First-principles data

[DFT (r2SCAN)] monoclinic Ga2O3, interstitial hydrogen atom adjacent to an interstitial hydrogen atom, charge 0, Cs symmetry, local vibrational mode: the highest of 4, mainly a stretch of H-H (remark: the structure may be metastable in r2SCAN): ω_harm = 4392 cm^-1, harmonic wavenumber with deuterium substituted for both of the defect's hydrogen atoms = 3107 cm^-1
[r²SCAN-D4//ωB97X-D3(BJ)] the gas-phase dissociative electron attachment e⁻ + C2F3Br → CFBrCF⁻ + F, parent molecule: bromotrifluoroethylene (remark: not checked against measurements): thermodynamic energy threshold E_thr at 0 K = 2.85 eV
[ωB97X-D3(BJ)] gas-phase protolysis Pt(CH3)2(cod) + HI → Pt(CH3)(cod)I + CH4, cod: 1,5-cyclooctadiene: r(Pt–C) of the reacting bond in the first reactant = 2.06 Å, Pt-C Mayer BO (reacting bond, reactant 1) = 0.93, Hirshfeld atomic charge on platinum in reactant 1 = 0.36 e, second reactant's reacting H–I bond length = 1.61 Å, Mayer bond index for the H-I bond that reacts in the second reactant = 0.99
[scalar-relativistic PBE0] isolated neutral Ru–Pd diatomic system, ΔE = E_pair − ΣE_atom, lowest electronic state identified (remark: not checked against measurements): interaction energy at a separation of 1.4 Å = 28.75 eV, interaction energy at a separation of 1.5 Å = 17.30 eV, interaction energy at a separation of 1.6 Å = 10.06 eV, interaction energy at a separation of 1.8 Å = 2.678 eV, interaction energy at a separation of 2 Å = -0.555 eV, interaction energy at a separation of 2.2 Å = -1.528 eV
[ωB97X-D3(BJ)] vapor-phase conversion of Nb(CH3)3Cl2 and AlH3 into NbH(CH3)2Cl2 and AlH2(CH3) by exchange of ligands: entropy change of the reaction at 298 K and 1 bar = 32.4 J/(mol K), zero-point energy correction to the reaction enthalpy = 3.3 kJ mol⁻¹
[r²SCAN+rVV10] Ce-doped monoclinic HfO2 (P21/c) with 6.25% of cation sites substituted, on a (111) polar-phase template at +1% epitaxial strain, in its own energetically favored orientation, one Hf30Ce2O64 quasirandom configuration (remark: not checked against measurements; the monoclinic phase is strongly distorted): energy relative to the polar orthorhombic Pca2_1 film = 51.8 meV per formula unit
[rev-vdW-DF2] bare (101)-oriented anatase TiO2 substrate, ordered monolayer of the phosphonic acid C10H6F17O3P (R-PO(OH)2 → RPO3H* + H*, R = 1H,1H,2H,2H-perfluorodecyl, H* on a surface anion), 2.58 molecules/nm², 1 per cell (remark: this kind of calculation missed its lab check; such changes were mostly too negative): work function shift relative to the uncoated surface, from the vacuum potential step in the absence of band bending = 0.01 eV
[r²SCAN with a full core hole] amorphous phase of In-Ga-Zn-O with 5:1:3 cation stoichiometry, O atom (neighbours Zn at 1.96 Å (which has 4 O), In at 2.04 Å (5 O), In at 2.15 Å (5 O), In at 2.41 Å (6 O)), quenched structure 4, no defects, broadening of 1 eV, energy axis shifted so the ZnO peak matches experiment (remark: such values missed their lab check; a learned potential made the glass): leading-edge position of the O K-edge XAS at σ_abs = 0.25 Mb = 531.21 eV, O K-edge XAS centroid (528–548 eV) = 538.30 eV, position of the 1st of 2 absorption peaks at the O K edge = 534.1 eV, O K-edge photoabsorption peak location (no. 2 of 2) = 539.8 eV